Germanium incorporated on the aluminum sublattice (site 2 of 3) in ScIn2Al3N6 (scandium indium aluminum nitride) (Cm) (sublattice concentration 1/9) was studied in SOGGA11 (remark: doubtful: it includes the strain energy of another functional's geometry), where its substitutional energy equals 3.5 eV.

Within DFT (r2SCAN), the Mg-Hf-Ga compound Mg2HfGa5 (C2/m) (remark: doubtful) is found to have a near-Fermi-level density of states (DOS, window half-width ≈ 0.4 eV) of 0.336 states/eV per atom.

A (110) slab of L21 ScCu2Al (film thickness 6.5 Å) was studied in DFT (r2SCAN), where its workfunction equals 4.0 eV.

The (10-11) surface of Cu7Al6 (R-3m) (12.4 Å film) was studied in DFT-PBEsol, where its workfunction equals 4.5 eV.